| formula | symmetry | case | theory | remark | ionization energy [eV] |
|---|---|---|---|---|---|
| In1 O4 Sc1 Zn1 | No. 160 | (11-20) face, 5.2 Å thick | PBE | - | 5.4 |
| Se2 Sn1 Zn1 | No. 160 | ultrathin sheet, 1 monolayer | HSE03 | doubtful | 6.7 |